1. Pd14PtCu [Amm2, #38]: r2SCAN NN Pd–Cu separation 2.73 angstrom, NN Pd–Pd separation 2.73 angstrom, NN Pd–Pt separation 2.74 angstrom
2. ZnIn2Se4 [R3m]: r2SCAN+rVV10 NN Zn–Se separation 2.41 angstrom, NN In–Se separation 2.56 angstrom
3. La2NiIrB2N2 [P-4m2, #115]: r2SCAN NN B–N separation 1.48 angstrom, NN Ir–B separation 2.19 angstrom, NN Ni–B separation 2.19 angstrom, NN La–N separation 2.55 angstrom
4. La15In4Ga [P4/mmm, #123]: r2SCAN NN La–Ga separation 3.49 angstrom, NN La–La separation 3.49 angstrom, NN La–In separation 3.57 angstrom
5. HfFeIrIn [F-43m, #216]: r2SCAN NN Fe–In separation 2.78 angstrom, NN Hf–Fe separation 2.78 angstrom, NN Hf–Ir separation 2.78 angstrom
6. YMgNi [C2/m]: r2SCAN NN Ni–Ni separation 2.43 angstrom, NN Mg–Ni separation 2.68 angstrom, NN Y–Ni separation 2.86 angstrom
7. Hf2Pd3In [Cmmm, #65]: r2SCAN NN Hf–Pd separation 2.74 angstrom, NN Pd–In separation 2.85 angstrom
8. TlAc2OsO8 [P-1]: r2SCAN NN Os–O separation 1.80 angstrom, NN Tl–O separation 2.01 angstrom, NN Ac–O separation 2.52 angstrom
9. Rb2ZnSe2 [Ibam, #72]: r2SCAN+rVV10 NN Zn–Se separation 2.50 angstrom, NN Rb–Se separation 3.46 angstrom
10. C8H6N4O8 [P21/c]: r2SCAN+rVV10 NN C–H separation 1.08 angstrom, NN O–N separation 1.20 angstrom, NN C–N separation 1.32 angstrom, NN C–O separation 1.35 angstrom
11. V6W5Cr [Immm, #71]: r2SCAN NN V–W separation 2.62 angstrom, NN V–Cr separation 2.63 angstrom
12. CsUH2Cl8 [P-1, #2]: r2SCAN+rVV10 NN H–Cl separation 1.30 angstrom, NN U–Cl separation 2.51 angstrom, NN Cs–Cl separation 3.63 angstrom
13. Sr2CaPt9 [R-3m]: r2SCAN NN Pt–Pt separation 2.67 angstrom, NN Sr–Pt separation 3.13 angstrom, NN Ca–Pt separation 3.14 angstrom
14. Ca3Ni6PtC2 [R-3m]: r2SCAN NN Ni–C separation 1.92 angstrom, NN Ni–Pt separation 2.69 angstrom, NN Ca–Ni separation 2.86 angstrom, NN Ca–Pt separation 3.00 angstrom
15. C6H16Cl2N12O [Cmc21, #36]: r2SCAN+rVV10 NN H–O separation 0.98 angstrom, NN H–N separation 1.01 angstrom, NN C–N separation 1.32 angstrom, NN H–Cl separation 2.21 angstrom
16. NbPd4Zn5 [P4/mmm]: r2SCAN NN Pd–Zn separation 2.62 angstrom, NN Nb–Zn separation 2.82 angstrom
17. LaCrN2H [P4/mmm, #123]: r2SCAN NN Cr–H separation 1.80 angstrom, NN Cr–N separation 1.95 angstrom, NN La–N separation 2.65 angstrom
18. ThPuS2 [R-3m]: r2SCAN NN Pu–S separation 2.81 angstrom, NN Th–S separation 2.87 angstrom
19. Cs2BaCu3F12 [C2/m]: r2SCAN NN Cu–F separation 1.86 angstrom, NN Ba–F separation 2.63 angstrom, NN Cs–F separation 2.92 angstrom
20. FePd3Pt4 [C2/m, #12]: r2SCAN NN Fe–Pt separation 2.68 angstrom, NN Pd–Pt separation 2.70 angstrom, NN Pd–Pd separation 2.75 angstrom
21. Co6RhIr [P-6m2, #187]: r2SCAN NN Co–Co separation 2.49 angstrom, NN Co–Ir separation 2.56 angstrom, NN Co–Rh separation 2.56 angstrom
22. Ba2Ga3Sn [Fmmm, #69]: r2SCAN NN Ga–Ga separation 2.48 angstrom, NN Ga–Sn separation 2.71 angstrom, NN Ba–Sn separation 3.62 angstrom
23. Ba2SmUO6 [I4/m, #87]: r2SCAN+U NN U–O separation 2.16 angstrom, NN Sm–O separation 2.31 angstrom, NN Ba–O separation 2.79 angstrom
24. Rb3CdPu2O9 [Cm, #8]: r2SCAN NN Pu–O separation 1.92 angstrom, NN Cd–O separation 2.22 angstrom, NN Rb–O separation 2.94 angstrom
25. HoCu3Mn4O12 [Im-3, #204]: r2SCAN+U NN Mn–O separation 1.92 angstrom, NN Cu–O separation 1.96 angstrom, NN Ho–O separation 2.51 angstrom
26. Cr2P3TeO12 [Cc]: r2SCAN+U NN P–O separation 1.50 angstrom, NN Cr–O separation 1.90 angstrom, NN Te–O separation 2.11 angstrom
27. CaZnOSe [Pca21]: r2SCAN NN Zn–O separation 1.94 angstrom, NN Ca–O separation 2.26 angstrom, NN Zn–Se separation 2.43 angstrom
28. Ba6AsTe2Br3 [C2/m, #12]: r2SCAN+rVV10 NN Ba–As separation 3.22 angstrom, NN Ba–Br separation 3.36 angstrom, NN Ba–Te separation 3.40 angstrom
29. La2CuRhO6 [P-1, #2]: r2SCAN+U NN Rh–O separation 1.97 angstrom, NN Cu–O separation 1.98 angstrom, NN La–O separation 2.37 angstrom
30. Mn2Ge [P63/mmc]: r2SCAN NN Mn–Ge separation 2.50 angstrom, NN Mn–Mn separation 2.67 angstrom
31. Sc3Au2In [P-3m1, #164]: r2SCAN NN Sc–Au separation 2.81 angstrom, NN Sc–In separation 3.01 angstrom
32. Pr3Ru2Ge2 [Pbcm]: r2SCAN NN Ru–Ge separation 2.56 angstrom, NN Pr–Ru separation 2.88 angstrom